Calculated properties

Crystal & Case & Functional & Isotropic hyperfine parameter a for ¹⁷O [MHz] & ¹⁷O dipolar hyperfine coupling T (A∥ = a_iso + 2T) [MHz] & Nuclear quadrupole coupling constant of ¹⁷O [MHz] & Spin density integrated over the atom's Voronoi cell [electrons] \\
\hline
monoclinic hafnium oxide & complex formed by a tin atom occupying a hafnium lattice site and a tin atom occupying a hafnium lattice site, charge +1, spin 1/2, about C1 symmetry, nucleus: O with 1 Sn at 2.17 Å and 2 Hf at 2.18 to 2.24 Å, with the most spin & PBEsol on HSE06 geometries & -17.3 & -64.4 & -5.26 & 0.440 \\